Computed values

## Mg3ZnO4 [Cmmm], (001) in-plane biaxial strain of +2%
G0W0+BSE results
n(589 nm) with excitonic effects: 1.862

## rhombohedral lanthanum aluminium oxide [R-3c], (10-10) in-plane biaxial strain of +0.8%
HSE06+BSE results
n(589 nm) with excitonic effects: 2.160
measured: unstrained LaAlO3 (R-3c): refractive index = 2 (single crystal, at 611 nm)

## fluorite-type strontium dichloride [Fm-3m]
HSE06+BSE results
n(589 nm) with excitonic effects: 1.867
measured: refractive index = 1.6

## barium metatantalate [P4/mmm]
HSE06+BSE results
n(589 nm) with excitonic effects: 2.343